First-principles data

Formula & Space group & System & Functional & Remark & Result \\
\hline
VSnS2Se2 & Pm & - & rev-vdW-DF2 & - & electronic DOS in a window of about ±0.2 eV centered on the Fermi energy 0.456 states/eV per atom; spin polarisation near the Fermi level 37.97 %; largest atomic spin magnetic moment 0.683 μ_B \\
Mn₂Li₁₄O₉ & No. 147 & +3% (0001) biaxial strain, out-of-plane dimension fixed & PBEsol+DMFT & - & maximum long-time d-shell magnetic moment in the paramagnetic phase 4.777 μ_B; max. instantaneous d moment 4.800 μ_B \\
VMnInCl₆ & No. 149 & - & PBEsol & - & total magnetic moment per atom 0.78 Bohr magnetons per atom \\
Sn₂NiAuCu & No. 156 & - & PBEsol & without LO-TO splitting & maximum zone-center phonon frequency (no LO-TO splitting) 216 cm⁻¹ \\
Al₄CdSb₄Se & No. 160 & -1.2% strain applied along the [112̄0] axis & r²SCAN & - & average electron effective mass 0.15 m_e \\
C₂H₈ClNOPb & No. 2 & - & B3PW91 & - & calculated direct gap E_g,dir 4.064 eV \\
Al₃Mn₄Ta & No. 123 & - & r²SCAN & doubtful: the run may have ended in a false, metastable or unconverged electronic or spin state & total magnetic moment per atom 0.94 Bohr magnetons per atom \\
NbSe₂ (niobium diselenide) & No. 160 & - & r2SCAN+D3(BJ) & - & electronic DOS in a window of about ±0.2 eV centered on the Fermi energy 0.697 states/eV per atom \\
K₂SnBr₆ (potassium hexabromostannate) & No. 225 & in the unit cell of K₂SnCl₆ & r²SCAN & doubtful & hole eff. mass (directional harmonic avg.) 0.831 m_e \\
TaNi & Pnma & - & HSE06 & without LO-TO splitting & maximum zone-center phonon frequency (no LO-TO splitting) 274 cm⁻¹ \\
H₄MnO₂Cl₂ & No. 12 & -1.5% strain applied along the [001] axis & PBEsol & not the ground state; doubtful & average electron effective mass 2.12 m_e \\
Ge4SSe2Te & I-42m & - & PBEsol & - & electronic DOS in a window of about ±0.2 eV centered on the Fermi energy 0.441 states/eV per atom \\
Ga₂CuPdCa & No. 119 & under 10 GPa pressure & PBEsol+DMFT & - & maximum long-time d-shell magnetic moment in the paramagnetic phase 0.012 μ_B; max. instantaneous d moment 0.694 μ_B; m*/m_band 1.004 \\
InPt₆Pd₂ & No. 44 & biaxial ε_∥ = +2.25%, (100) plane & SevenNet-l3i5 (machine-learned potential) & - & strain energy per atom 7.107 meV/atom; mean in-plane stress σ_∥ (positive = tensile) 2.957 GPa \\
Cs₂Se₅ & No. 12 & - & PBEsol & - & bulk modulus K 16 GPa \\
Ba₂AlTaO₆ (barium aluminum tantalate) & No. 225 & - & MS2 & - & average electron effective mass 0.89 m_e \\
Ni₅Co₂Fe₅ & No. 12 & +3.38% shear deformation between [010] and [001] & MACE-MPA-0 (machine-learned potential) & - & strain energy per atom 4.863 meV/atom; shear stress σ_s 4.037 GPa \\
HfFePd6 & P4/mmm & on the lattice of HfTiPd6 & HSE03 & - & calculated band gap 0.00 eV \\
zinc-blende SiGe & F-43m & -1.2% uniaxial strain along [001] & HSE06 & - & mass density 3.933 g/cm³; average nearest-neighbor distance 2.399 Å; d_min(Si–first shell) 2.399 Å; maximum distance from Si to its first-shell neighbors 2.399 Å; average lateral strain 0.323 % \\
Tl₆Co₅Mn & No. 65 & +2% (001) biaxial strain, out-of-plane dimension fixed & PBEsol & - & electronic DOS in a window of about ±0.4 eV centered on the Fermi energy 1.049 states/eV per atom; spin polarisation near the Fermi level -48.16 %; largest atomic spin magnetic moment 3.671 μ_B; strain energy per atom 8.900 meV/atom; mean in-plane stress σ_∥ (positive = tensile) 4.066 GPa \\
RhNiAgCl₆ & No. 162 & - & vdW-DF-cx & - & largest atomic spin magnetic moment 1.419 μ_B \\
Ru3Pd3Al5Ge & Cmm2 & - & PBEsol & - & ΔH_f -0.74 eV/atom \\
Cd₂Co₂Ir₂ZrHf & No. 115 & - & PBEsol & - & electronic DOS in a window of about ±0.2 eV centered on the Fermi energy 0.381 states/eV per atom; shear modulus (VRH average) 61.87 GPa; Hill Young's modulus E_H 167.6 GPa; elastic modulus C11 298.6 GPa; elastic modulus C12 103.0 GPa; elastic modulus C13 171.5 GPa \\
Cu₅Hg & No. 123 & - & BEEF-vdW & - & ΔH_f 0.13 eV/atom \\
GaAlIn₂Ni₁₂ & No. 139 & biaxial ε_∥ = -0.8%, (001) plane & PBEsol & - & electronic DOS in a window of about ±0.4 eV centered on the Fermi energy 1.042 states/eV per atom; spin polarisation near the Fermi level -25.57 %; largest atomic spin magnetic moment 0.318 μ_B; strain energy per atom 1.014 meV/atom; mean in-plane stress σ_∥ (positive = tensile) -1.566 GPa \\
RhCr₅ & No. 123 & - & LDA (VWN) & doubtful & electronic DOS in a window of about ±0.2 eV centered on the Fermi energy 1.021 states/eV per atom; spin polarisation near the Fermi level 62.72 %; largest atomic spin magnetic moment 1.666 μ_B \\
AlCdPTe & No. 160 & - & LDA & - & hole eff. mass (directional harmonic avg.) 0.163 m_e \\
In₈P₃Sb₅ & No. 156 & - & r²SCAN & - & mass density 5.331 g/cm³; average nearest-neighbor distance 2.689 Å; unit-cell parameter a 4.455 Å; lattice constant c 29.36 Å; average distance from the In site to its 4 nearest neighbors 2.740 Å \\
LiNaBi2Te4 & Imma & Imma order with 62% unlike pairs & r²SCAN & - & cell volume per atom 30.9 Å^3/atom \\
Ca₄SSe₃ & No. 166 & - & PBEsol & - & shear modulus (VRH average) 36.23 GPa; Hill Young's modulus E_H 88.89 GPa; elastic modulus C11 99.82 GPa; elastic modulus C12 27.72 GPa; elastic modulus C13 35.13 GPa \\
Pb₅S₂Se₂Te & No. 12 & - & PET-OMat-S (machine-learned potential) & - & frequency of the lowest Γ-point optical mode (negative values denote imaginary frequencies) -54.41 cm⁻¹ \\
HgBe2SeTe2 & C222 & - & r2SCAN-L & - & calculated band gap 0.00 eV \\